DFT results

We ran r2SCAN on Sn6GeSi5 (P3m1) (-1.5% biaxial strain in the (11-20) plane) and found that its strain normal to the (11-20) plane is 0.994 %.

When Na2AgTlF6 (R3) (-2% biaxial strain in the (11-20) plane) is calculated with HSE06, the strain normal to the (11-20) plane is 2.062 %.

We ran r2SCAN on BeCd₅Te₆ (P3m1) (-2.4% biaxial strain in the (11-20) plane) and found that its strain normal to the (11-20) plane is 2.810 %.

We ran PBEsol on hexagonal Gd₂O₂S (P3̄m1) (+2.25% biaxial strain in the (11-20) plane) and found that its strain normal to the (11-20) plane is -1.790 %.

We ran r2SCAN on YZnPb (P6₃/mmc) (-2.25% biaxial strain in the (11-20) plane) and found that its strain normal to the (11-20) plane is 1.520 %.

We ran r2SCAN on VWZn (P3m1) (-1% biaxial strain in the (11-20) plane) and found that its strain normal to the (11-20) plane is 0.771 %.

When MgHfN₂ (P3m1) (-1.5% biaxial strain in the (11-20) plane) is calculated with HSE06, the strain normal to the (11-20) plane is 0.885 %.